[r2SCAN] BeSe (space group F-43m), cleavage fracture on (110) planes, cleaved between atomic layers 1.83 Å apart, each surface terminated by both Be and Se: traction (at a rigid opening of 1.05 Å) = 11.1 GPa, traction (at a rigid opening of 1.4 Å) = 7.14 GPa, traction (at a rigid opening of 1.9 Å) = 3.52 GPa, traction (at a rigid opening of 2.6 Å) = 1.27 GPa, traction (at a rigid opening of 3.6 Å) = 0.30 GPa
[r²SCAN molecular dynamics] clean Cu(111) + 9.1 Cl/nm², recoil ejection of Cu from the surface, Cu kicked along the outward surface normal with 7.485 eV, bonded by 9 Cu-Cu and 3 Cu-Cl bonds, 1.60 Å beneath the topmost atom, 0.66 nm² supercell, T = 0 K, single trajectory: force pulling the Cu back (at 10.59 fs) = 1.13 eV/Å, force pulling the Cu back (at 22.43 fs) = 1.87 eV/Å, force pulling the Cu back (at 35.12 fs) = 0.28 eV/Å, force pulling the Cu back (at 45.98 fs) = 0.62 eV/Å, force pulling the Cu back (at 59.4 fs) = 1.38 eV/Å, force pulling the Cu back (at 71.32 fs) = 1.72 eV/Å
[PBEsol] layered hexagonal phase of AlN containing magnesium at 16.7% and zirconium at 16.7% of the cation sites, constrained to stay flat, on a wurtzite-phase (0001) template at -3% epitaxial strain, single quasirandom Al32Mg8Zr8N48 supercell (remark: not checked against measurements): energy relative to the wurtzite film = 435.6 meV per formula unit
[rev-vdW-DF2] CH3CHI* on hfac-precovered Ir(111) (1.9 hfac/nm²), 1.61 nm² cell, hfac: hexafluoroacetylacetonate: net Bader charge on the adsorbate = 0.24 e, work function change on adsorption = -0.40 eV, highest harmonic wavenumber of the adsorbate = 3021 cm-1
[HSE06-D3(BJ)//r²SCAN+rVV10] otherwise clean (110)-oriented GaAs surface, reaction CH3* → CH2* + H* (decomposition of an adsorbed fragment; the group's H moves to a surface Ga atom that is two bonds from its site, and its C atom bonds to a surface As atom that is bonded to its site) at two bonded surface atoms (Ga-CH3 and As-H), surface supercell of 1.35 nm² (remark: not checked against measurements): reaction energy = 1.31 eV
[r²SCAN+rVV10//rev-vdW-DF2] reaction Hf(CpH)(NH2)Cl* → Hf(NH2)Cl* + CpH* on Hf/N-terminated HfN(100) (remark: this method puts whole depositions too far uphill): reaction energy (each species adsorbed separately) = 0.32 eV
[HSE06 on r²SCAN geometries] a-In-Zn-O (cation ratio In:Zn = 1:1), In atom (bonded to 5 O and 1 H; to 5 O without the defect; 1.93 Å from the defect) at interstitial H (charge -1; as H on metal; nearest metals Zn at 1.6 Å, In at 1.9 Å, Zn at 2.2 Å, In at 3.2 Å and In at 3.2 Å) (remark: such values missed their lab check, which had only other elements; a learned potential made the glass; usually not the lowest form at this charge): quadrupole coupling C_Q of ¹¹⁵In = -77 MHz
[DD-RSH-CAM] ordered Mg0.75Cd0.25Te (space group P-43m), point defect P_Cd, alloy with ordered site occupancies: distance from the P atom to its nearest neighbour, Te (charge +3) = 2.50 Å, displacement of the P atom from the lattice site (charge +3) = 0.02 Å, distance from the P atom to its nearest neighbour, Te (charge +2) = 2.60 Å, displacement of the P atom from the lattice site (charge +2) = 0.01 Å, distance from the P atom to its nearest neighbour, Te (charge +1) = 2.69 Å, displacement of the P atom from the lattice site (charge +1) = 0.01 Å
[rev-vdW-DF2] hydroxylated m-HfO2(-111) with 2.3 terminal and 2.3 bridging OH groups per nm², band of the antisymmetric Si-C stretch of CH3 bonded to Si (mixed with the rock of CH3 bonded to Si; 2 modes per cell) at the reacting site after the step O-H* + SiMe3(NMe2) → O-SiMe3* + HNMe2, simulation cell of 1.3 nm² (remark: not checked against measurements; the product may have lower forms): infrared intensity (per cell, field normal to the surface) = 0.3 km/mol
[optB88-vdW//rev-vdW-DF2] reaction 5 MoOCl4(g) + 8 SiH3N(CH3)2(g) → Mo5Si3(s) + 5 SiCl4(g) + 3 CH3NCH2(g) + 5 HCN(g) + 5 CO(g) + 26 H2(g) (remark: this method missed its lab check, putting depositions too far uphill): electronic reaction energy = 11.66 eV, reaction free energy with each gas at 1 bar (200 °C) = -10.86 eV, reaction free energy with each gas at 1 bar (300 °C) = -14.68 eV, reaction free energy with each gas at 1 bar (400 °C) = -18.54 eV
[PBEsol] Ru(0001) (clean), band of the symmetric W-C stretch of C bonded to O and W (one mode per cell) at the reacting site after the step W(CO)6 → W(CO)5* + CO*, simulation cell of 1.0 nm² (remark: not checked against measurements; the product may have lower forms): infrared intensity (per cell, field normal to the surface) = 4.7 km/mol
[r²SCAN+rVV10] t-HfO2 (space group P42/nmc) co-doped with 3.12% La and 3.12% Y on cation sites plus 1.56% compensating V_O per O site, cell and ions relaxed to zero stress, single Hf30LaYO63 SQS cell (remark: the tetragonal cell is distorted, and is tetragonal only on average): volume per cation site = 33.49 Å³
[r2SCAN] alpha-quartz SiO2 (space group P3221), P on Si's site next to Sn on Si's site, net spin 0 μB at charge +1 and 1 μB at charge 0 (remark: other motions may carry the capture; one vibration describes it poorly; such barriers missed their lab check, and real ones can be far lower): Marcus capture barrier (electron capture at charge +1) = 0.11 eV
[PBEsol on rescaled r²SCAN geometries] W2N (space group I41/amd), free-standing 0.57 nm diameter [100] nanowire, 9 atoms per repeat, as W6N3 (remark: this method missed its lab check on elements' work functions; partly reconstructed from the ideal cut): work function = 4.19 eV
[r²SCAN on HSE06 geometries] diamond (C), point defect Cr_C, charge -1, spin 1/2, about D2d symmetry, nucleus: C with 4 C at 1.54 to 1.56 Å, 2.95 Å from the atom with the most spin, mean of 8 alike: net spin on the atom (in its Voronoi cell) = -0.001 electrons
[PBEsol] cubic InP (space group F-43m), Cl_i migration, path: the lowest for long-range travel, charge -1 (remark: the same calculation in r2SCAN missed its lab check): lowest principal value of the saddle's elastic dipole less the ground state's orientation average (positive if it expands the crystal) = -2.0 eV, middle principal value of the saddle's elastic dipole less the ground state's orientation average (positive if it expands the crystal) = -0.6 eV, highest principal value of the saddle's elastic dipole less the ground state's orientation average (positive if it expands the crystal) = 6.3 eV
[one-shot HSE06 on r²SCAN+rVV10 orbitals and geometries] freestanding (001)-oriented monoclinic ZrO2 (P21/c) thin film with a thickness of 6 cation layers, p(2×1), clean surfaces, 1 Ce on Zr sites per 54 Å², dopants in the top cation layer (remark: not checked against measurements): solution energy (taking up fluorite CeO2 and giving off monoclinic ZrO2) = -0.366 eV per Ce
[CCSD(T)//ωB97X-D3(BJ)] gas-phase dissociative electron attachment e⁻ + LaEt2(OH) → LaEt(OH) + C2H5⁻ (remark: not checked against measurements): thermochemical threshold energy at 0 K = 2.74 eV
[r2SCAN] TaC (space group Fm-3m), freestanding (111) thin film (t = 0.39 nm), 3-atomic-layer slab, Ta termination on both surfaces, 300 K, current ∥ [10-1] (remark: not checked against measurements): ballistic conductance per width = 3.19 G₀/nm, ballistic conductance per cross-sectional area = 0.639 ×10¹⁵ S/m², ratio to the bulk's ballistic conductance per area = 0.595, ratio to the bulk's conductivity (at the same constant relaxation time) = 0.202
[harmonic transition-state theory on r²SCAN+rVV10//rev-vdW-DF2] Rh(211) surface step CH3OH(a) → CH2OH(a) + H(a) (1.7 MeCp/nm² preadsorbed), A = 1.78 nm² (remark: the same calculation in rev-vdW-DF2 missed its lab check on clean surfaces' barriers; the layer has a lower arrangement that the search missed; any barrier to entering the layer is left out; the slab's lower magnetic state isn't used): log10 of the reaction probability per collision from the gas (300 °C, if the layer doesn't block it) = -0.1
[r²SCAN+rVV10] La in place of Al at the 180° domain wall on (10-10) in wurtzite AlN, the zigzag inversion boundary IDB*, charge 0, one defect per 185 Å² of wall, wall moving held flat (remark: not checked against measurements): barrier for the same area of wall without the defect = 6.034 eV
[optB86b-vdW on r²SCAN geometries] TiSi (space group Pnma), germanium impurity atoms dissolved, element-rich limits at μi = μi(pure element) or where a vacancy formation energy reaches zero, other compounds neglected (remark: the same calculation in r2SCAN missed its lab check): equilibrium activation energy of diffusion by Si vacancies, from its most stable site (Ti-rich) = 4.00 eV, equilibrium activation energy of diffusion by Si vacancies, from its most stable site (Si-rich) = 5.54 eV
[RPBE on r²SCAN geometries] NbC (space group Fm-3m), Mg_i migration (remark: not checked against measurements; the ideal crystal is unstable in this method): migration barrier (in all three dimensions) = 1.47 eV, solution energy at the highest saddle (against bulk Mg) = 10.00 eV
[PBEsol on r²SCAN geometries] ZrN (space group Fm-3m), point defect Re_i (remark: not checked against measurements): solution energy (against bulk Re) = 10.22 eV
[HSE06 on r²SCAN geometries] a-Ga-Zn-O (cation ratio Ga:Zn = 1:5), O atom (bonded to 4 Zn; 3.24 Å from the defect) at an O vacancy holding two H (charge 0; as two H on metals; the missing O was bonded to 4 Zn; nearest metals Zn at 2.0 Å, Zn at 2.1 Å, Zn at 2.4 Å, Zn at 2.8 Å and Zn at 2.9 Å) (remark: such values missed their lab check; a learned potential made the glass; includes a lasting rearrangement of the glass): quadrupole coupling C_Q of ¹⁷O = 2.81 MHz
[HSE06] 4H-SiC, Ti_Si–Va_Si, most favourable atomic arrangement for each defect charge (remark: it may have changed its form; not checked against measurements): transition level above the valence band top at +2% biaxial strain in the (001) plane (-2/-3) = 2.494 eV
[PBEsol on rescaled r²SCAN geometries] IrAl3 (space group P6_3/mmc), freestanding (0001) thin film (t = 1.93 nm), 15 atomic planes, both surfaces ending in Al 1.32 Å above the adjacent Al/Ir plane as cut, [11-20] transport direction, at 300 K (remark: not checked against measurements): ballistic conductance per width (Fermi level shifted by -0.2 eV) = 9.09 G₀/nm, ballistic conductance per width (Fermi level shifted by -0.1 eV) = 8.64 G₀/nm, ballistic conductance per width (Fermi level shifted by +0.1 eV) = 8.87 G₀/nm, ballistic conductance per width (Fermi level shifted by +0.2 eV) = 9.13 G₀/nm
[HSE06 ΔSCF on r²SCAN geometries] a-Ga-Zn-O (cation ratio Ga:Zn = 1:2), Ga atom (with a share of the trapped electrons; neighbours O at 1.91 and 1.93 Å; nearest metal Zn at 2.57 Å; 2.3 Å from the defect) at an O vacancy holding one H (charge -1; as H on metal; the missing O was bonded to 1 Ga and 3 Zn; nearest metals Zn at 1.8 Å, Zn at 1.9 Å, Ga at 2.3 Å, Zn at 2.4 Å and Zn at 3.3 Å) (remark: not checked against measurements; a learned potential made the glass; metals trap two of the electrons, and in HSE06 such forms are almost never as stable as charge +1; includes a lasting rearrangement of the glass; without the cell's charged background, about 0.2 eV higher per unit of positive charge): core-level Ga 2p binding-energy shift (relative to its element's mean in the defect-free film) = 0.09 eV
[RPBE on r²SCAN geometries] clean Al(110) + 6.7 Br/nm², recoil ejection of AlBr from the surface, kick along the outward normal to the entire AlBr group with the ligands it shares with neighbours, 7 Al–Al, 1 Al–Br and 1 Br–Al surface bonds, Al 2.24 Å beneath the top atom, cell area 0.90 nm², 0 K (remark: the same calculation in r2SCAN missed its lab check on differences between elements' cohesive energies): frozen-atom removal energy (to take neutral AlBr far away with every atom frozen) = 1.96 eV
[optB88-vdW on rev-vdW-DF2 geometries] adsorbate-free monoclinic ZrO2(001) surface, ordered monolayer of the amine C18H39N (R-NH2 → RNH2*, R = octadecyl) (remark: not checked against measurements; the surface may rebuild to a lower form; a small difference, which magnifies errors; at one density or more, includes a rearrangement of the surface): reaction energy per added molecule (on going from 2.48 to 3.73 per nm², negative if favourable) = -3.8 eV
[r²SCAN with HSE06 band edges] zinc-blende ZnS (space group F-43m), Pt on Zn's site (remark: spin-orbit coupling matters here, and is left out; less sure for a partly filled d or f shell; the host's gap may be too narrow): transition level above valence band (+1/0) = 0.92 eV, transition level below conduction band (+1/0) = 2.46 eV, transition level above valence band (0/-1) = 2.00 eV, transition level below conduction band (0/-1) = 1.38 eV, transition level above valence band (-1/-2) = 2.80 eV, transition level below conduction band (-1/-2) = 0.58 eV
[HSE06 on r²SCAN+rVV10 geometries] ZrO2 (polar orthorhombic, No. 29) doped with Y and V on 9.38% and 9.38% of the cation sites respectively, stress-free cell, one SQS of composition Zr26Y3V3O64, uniform +P to -P reversal, polar ↔ spacer layers (remark: not checked against measurements; the polar phase is strongly distorted): switching barrier = 22.6 meV per formula unit